crystal; symmetry; expt.; theory; remark; result
Fe₂Mn; P3̄m1; -; MEAM (force field); -; "polycrystalline shear modulus in the Voigt-Reuss-Hill approximation 77.25 GPa; Hill Young's modulus EH 197.3 GPa; elastic stiffness c11 259.5 GPa; elastic stiffness c12 79.30 GPa; elastic stiffness c13 83.79 GPa; elastic stiffness c33 318.9 GPa"
MoCrN₂; P6₃/mmc; -; SevenNet-0 (machine-learned potential); -; "polycrystalline shear modulus in the Voigt-Reuss-Hill approximation 93.78 GPa; Hill Young's modulus EH 255.7 GPa; elastic stiffness c11 543.2 GPa; elastic stiffness c12 266.6 GPa; elastic stiffness c13 150.9 GPa; elastic stiffness c33 588.5 GPa"
BaHfCCl; R3m; -; PET-OMat-S (machine-learned potential); -; "polycrystalline shear modulus in the Voigt-Reuss-Hill approximation 39.50 GPa; Hill Young's modulus EH 99.08 GPa; elastic stiffness c11 154.5 GPa; elastic stiffness c12 47.28 GPa; elastic stiffness c13 26.80 GPa; elastic stiffness c33 108.1 GPa"
Al₅Cu₃Ru₂; C2/m; -; MACE-MPA-0 (machine-learned potential); -; "polycrystalline shear modulus in the Voigt-Reuss-Hill approximation 66.93 GPa; Hill Young's modulus EH 175.7 GPa"
Au₂Ni₃Fe₃; P2/m; -; PET-OMat-S (machine-learned potential); -; "polycrystalline shear modulus in the Voigt-Reuss-Hill approximation 50.64 GPa; Hill Young's modulus EH 137.5 GPa; largest normal-mode wavenumber at the simulation cell's Brillouin-zone center 264.2 cm⁻¹"
PtPdS₂; P2/m; -; PBE; doubtful; "polycrystalline shear modulus in the Voigt-Reuss-Hill approximation 26.68 GPa; Hill Young's modulus EH 74.27 GPa; Poisson's ratio (Hill) 0.392; polycrystalline longitudinal sound velocity 4.354 km s⁻¹; polycrystalline shear wave velocity 1.836 km s⁻¹; Debye temperature derived from elastic moduli 230.9 K"
zinc-blende GaAs; F-43m; shear modulus 48.8 GPa (zincblende, isotropic polycrystal average), Young's modulus 116 GPa, C11 122.1 GPa (zincblende), C12 53.8 GPa (zinc blende, 300 K), C44 59.4 GPa (zinc blende, 300 K), Poisson's ratio 0.24; PET-OMat-S (machine-learned potential); -; "polycrystalline shear modulus in the Voigt-Reuss-Hill approximation 38.44 GPa; Hill Young's modulus EH 94.70 GPa; elastic stiffness c11 95.22 GPa; elastic stiffness c12 40.68 GPa; elastic stiffness c44 48.38 GPa; Poisson's ratio (Hill) 0.232"
Zn₂Mg₂SiGeS₈; C2/m; -; PBEsol; -; "polycrystalline shear modulus in the Voigt-Reuss-Hill approximation 25.29 GPa; Hill Young's modulus EH 68.40 GPa; largest normal-mode wavenumber at the simulation cell's Brillouin-zone center 418.8 cm⁻¹; ΔE_mix vs. Imma MgZnGeS₄ and Imma MgZnSiS₄ -0.064 meV per atom; Poisson's ratio (Hill) 0.352; polycrystalline longitudinal sound velocity 5.748 km s⁻¹"
Al₁₂Ta; Im3̄; -; PBE; -; "polycrystalline shear modulus in the Voigt-Reuss-Hill approximation 22.96 GPa; Hill Young's modulus EH 63.03 GPa; elastic stiffness c11 134.4 GPa; elastic stiffness c12 56.54 GPa; elastic stiffness c44 15.89 GPa; Poisson's ratio (Hill) 0.373"
Al₂TiScO₆; R3; -; MACE-MPA-0 (machine-learned potential); -; "polycrystalline shear modulus in the Voigt-Reuss-Hill approximation 92.52 GPa; Hill Young's modulus EH 237.8 GPa; largest normal-mode wavenumber at the simulation cell's Brillouin-zone center 687.1 cm⁻¹"
VTaMgO₆; Amm2; -; PBEsol; -; "polycrystalline shear modulus in the Voigt-Reuss-Hill approximation 19.57 GPa; Hill Young's modulus EH 53.17 GPa; largest normal-mode wavenumber at the simulation cell's Brillouin-zone center 989.0 cm⁻¹; ΔE_mix vs. Amm2 MgV₂O₆ and Amm2 MgTa₂O₆ 11.11 meV per atom; Poisson's ratio (Hill) 0.358; polycrystalline longitudinal sound velocity 4.622 km s⁻¹"
L12 AuPd₃; Pm3̄m; -; EAM (force field); -; "polycrystalline shear modulus in the Voigt-Reuss-Hill approximation 41.52 GPa; Hill Young's modulus EH 115.8 GPa; ΔH_mix from the Fm3̄m end members Au and Pd -29.40 meV per atom; Poisson's ratio (Hill) 0.394; polycrystalline longitudinal sound velocity 4.114 km s⁻¹; polycrystalline shear wave velocity 1.720 km s⁻¹"
Ga₂In₂SSe₃; P3m1; -; PET-OMat-S+D3(BJ) (machine-learned potential); -; "polycrystalline shear modulus in the Voigt-Reuss-Hill approximation 16.82 GPa; Hill Young's modulus EH 42.51 GPa; elastic stiffness c11 77.30 GPa; elastic stiffness c12 26.50 GPa; elastic stiffness c13 11.43 GPa; elastic stiffness c33 38.10 GPa"
AlGa₂Li₃S₅O; Cm; -; SevenNet-0 (machine-learned potential); -; "polycrystalline shear modulus in the Voigt-Reuss-Hill approximation 27.80 GPa; Hill Young's modulus EH 71.30 GPa; largest normal-mode wavenumber at the simulation cell's Brillouin-zone center 475.1 cm⁻¹; ΔE_mix vs. C2/m Li₃Ga₂AlO₆ and C2/m Li₃Ga₂AlS₆ 51.93 meV per atom; Poisson's ratio (Hill) 0.282; polycrystalline longitudinal sound velocity 5.376 km s⁻¹"
Mo3CrN4; P-3m1; -; PET-OMat-S (machine-learned potential); -; "polycrystalline shear modulus in the Voigt-Reuss-Hill approximation 192.7 GPa; Hill Young's modulus EH 480.6 GPa; elastic stiffness c11 527.3 GPa; elastic stiffness c12 182.5 GPa; elastic stiffness c13 193.2 GPa; elastic stiffness c33 682.2 GPa"
Pb₂Mo; P6₄22; -; PBEsol; doubtful; "polycrystalline shear modulus in the Voigt-Reuss-Hill approximation 44.91 GPa; Hill Young's modulus EH 118.0 GPa; elastic stiffness c11 149.8 GPa; elastic stiffness c12 73.83 GPa; elastic stiffness c13 76.01 GPa; elastic stiffness c33 216.3 GPa"
Cu₃InO₂; R3̄m; -; SevenNet-0 (machine-learned potential); doubtful: it relaxed to a cell whose proportions differ from the given one's by over 8%; "polycrystalline shear modulus in the Voigt-Reuss-Hill approximation 14.75 GPa; Hill Young's modulus EH 41.60 GPa; elastic stiffness c11 101.1 GPa; elastic stiffness c12 58.14 GPa; elastic stiffness c13 62.21 GPa; elastic stiffness c33 133.0 GPa"
ordered NiGe₀.₅Si₀.₅; P2₁; -; MACE-MPA-0 (machine-learned potential); -; "polycrystalline shear modulus in the Voigt-Reuss-Hill approximation 44.60 GPa; Hill Young's modulus EH 122.2 GPa; Poisson's ratio (Hill) 0.370; polycrystalline longitudinal sound velocity 5.372 km s⁻¹; polycrystalline shear wave velocity 2.442 km s⁻¹; Debye temperature derived from elastic moduli 356.9 K"
AlGaYN₃; Cm; -; SevenNet-0 (machine-learned potential); -; "polycrystalline shear modulus in the Voigt-Reuss-Hill approximation 49.16 GPa; Hill Young's modulus EH 131.3 GPa; largest normal-mode wavenumber at the simulation cell's Brillouin-zone center 688.8 cm⁻¹; Poisson's ratio (Hill) 0.335; polycrystalline longitudinal sound velocity 6.546 km s⁻¹; polycrystalline shear wave velocity 3.259 km s⁻¹"
Ni₂FeMn; I4̄m2; -; SevenNet-l3i5 (machine-learned potential); -; "polycrystalline shear modulus in the Voigt-Reuss-Hill approximation 65.31 GPa; Hill Young's modulus EH 176.0 GPa; elastic stiffness c11 237.0 GPa; elastic stiffness c12 184.8 GPa; elastic stiffness c13 168.3 GPa; elastic stiffness c33 220.5 GPa"
GaAl₃Cd₂Se₈; C2; -; PET-OMat-S+D3(BJ) (machine-learned potential); -; "polycrystalline shear modulus in the Voigt-Reuss-Hill approximation 20.66 GPa; Hill Young's modulus EH 52.56 GPa; largest normal-mode wavenumber at the simulation cell's Brillouin-zone center 386.6 cm⁻¹; ΔE_mix vs. I4̄ CdGa₂Se₄ and I4̄ CdAl₂Se₄ -0.041 meV per atom; Poisson's ratio (Hill) 0.272; polycrystalline longitudinal sound velocity 3.743 km s⁻¹"
Ti2Ni2GeSi; Pmn21; -; MACE-MPA-0 (machine-learned potential); -; "polycrystalline shear modulus in the Voigt-Reuss-Hill approximation 79.90 GPa; Hill Young's modulus EH 205.6 GPa; Poisson's ratio (Hill) 0.287; polycrystalline longitudinal sound velocity 6.492 km s⁻¹; polycrystalline shear wave velocity 3.550 km s⁻¹; Debye temperature derived from elastic moduli 492.5 K"
Zr₂SrBaO₆; R3m; -; rigid-ion Morse (force field); doubtful; "polycrystalline shear modulus in the Voigt-Reuss-Hill approximation 102.7 GPa; Hill Young's modulus EH 259.1 GPa; elastic stiffness c11 387.7 GPa; elastic stiffness c12 77.64 GPa; elastic stiffness c44 77.53 GPa; largest normal-mode wavenumber at the simulation cell's Brillouin-zone center 956.6 cm⁻¹"
Ti₂CaSrO₆; Fm3̄m; -; optB88-vdW; -; "polycrystalline shear modulus in the Voigt-Reuss-Hill approximation 112.2 GPa; Hill Young's modulus EH 279.1 GPa; Poisson's ratio (Hill) 0.244; polycrystalline longitudinal sound velocity 8.603 km s⁻¹; polycrystalline shear wave velocity 5.006 km s⁻¹; Debye temperature derived from elastic moduli 725.3 K"